DFT results

Sr2RhFeSi2 (P-4m2) by DFT-HSE06 (remark: doubtful: it includes the strain energy of another functional's geometry) → heat of formation -0.4 eV per atom
Y5Pb2O12 (C2/m) by DFT-r2SCAN → heat of formation -2.8 eV per atom
Pb3Nb2O8 (R-3m) by DFT-PBEsol → heat of formation -2.0 eV per atom
Au3BiTe4 (C2/m) by PET-OMat-S (machine-learned potential) → heat of formation -0.1 eV per atom
MnFeCoNi5 (Amm2) by DFT-r2SCAN → heat of formation -0.1 eV per atom
Sr2PdI (P21/m) by vdW-DF2 (remark: doubtful: it includes the strain energy of another functional's geometry) → heat of formation -1.3 eV per atom
WPtS2Se2 (Pm) by HSE06+D3(BJ) (remark: doubtful: it includes the strain energy of another functional's geometry) → heat of formation -0.3 eV per atom
LaAlTeSe (Pm) by DFT-HSE06 → heat of formation -1.4 eV per atom
PbAt2 (R-3m) by r²SCAN+rVV10 → heat of formation -0.8 eV per atom
ordered Mg0.2Hg0.8S0.4Se0.6 (R3m) by DFT-PBEsol → heat of formation -0.4 eV per atom
ordered Mg0.5Cd0.5Se (I-42d) by DFT-r2SCAN → heat of formation -1.1 eV per atom
TiMoCN (R3m) by LAK (remark: doubtful: it includes the strain energy of another functional's geometry) → heat of formation -0.8 eV per atom
UMn2 (Imma) by DFT (LDA) → heat of formation -0.1 eV per atom
Cu2ZnGeS4 (Ama2) by DFT (LDA) (remark: doubtful: it includes the strain energy of another functional's geometry) → heat of formation -0.5 eV per atom
Cu6Sn (R-3m) by LAK (remark: doubtful: it includes the strain energy of another functional's geometry) → heat of formation 0.1 eV per atom
BaLaTi2C5 (P4/mmm) by DFT-r2SCAN → heat of formation 0.3 eV per atom
BaPb6 (Cmcm) by DFT-HSE06 → heat of formation -0.1 eV per atom
In3BP2As2 (Cmm2) by DFT (LDA) (remark: doubtful: it includes the strain energy of another functional's geometry) → heat of formation 0.0 eV per atom
BiAlO3 (P2_1/m) by WC (remark: doubtful: it includes the strain energy of another functional's geometry) → heat of formation -2.1 eV per atom
ordered FeNi6Al0.5Ga0.5 (I4/mmm) by MS-B86bl (remark: doubtful: it includes the strain energy of another functional's geometry) → heat of formation -0.3 eV per atom
ordered SrS0.25Se0.75 (Cmmm) by TM → heat of formation -2.2 eV per atom
ZrO2 (C2/m) by MACE-MPA-0 (machine-learned potential) → heat of formation -3.5 eV per atom [experiment: ZrO2 (phase not stated): formation enthalpy = -258.2 kcal/mol (298 K)]
VRuCoIn (P4mm) by DFT-PBEsol → heat of formation -0.1 eV per atom
SrPb3Po4 (Pm-3m) by LAK → heat of formation -0.6 eV per atom
Mn2CoPt2Pd3 (Amm2) by DFT-PBEsol → heat of formation -0.2 eV per atom
LuTa3O9 (Pnma) by DFT-r2SCAN → heat of formation -3.3 eV per atom
Al5PtCo2 (I4/mmm) by DFT-PBEsol → heat of formation -0.6 eV per atom
Ta7TiAu4 (I4mm) by PET-OMat-S (machine-learned potential) → heat of formation -0.1 eV per atom
YLuAl2O6 (P-3m1) by DFT-PBEsol → heat of formation -3.3 eV per atom
Ag2HgSnS4 (Ama2) by DFT-PBEsol → heat of formation -0.2 eV per atom
Ba2Mg4CoPt (Pm) by DFT-HSE06 (remark: doubtful: it includes the strain energy of another functional's geometry) → heat of formation -0.3 eV per atom
VAu2 (P6/mmm) by DFT-PBEsol (remark: not the ground state; doubtful) → heat of formation 0.1 eV per atom